crystal  space group  method  compression modulus [GPa]
Hf2CN  P4/mmm  PET-OMat-S (machine-learned potential)  248
SnZn3Hf4O12  Im-3  MACE-MPA-0 (machine-learned potential)  190
NiPtAl5  R3m  PET-OMat-S (machine-learned potential)  108
Mn2Co2N  Cmmm  PET-OMat-S (machine-learned potential)  164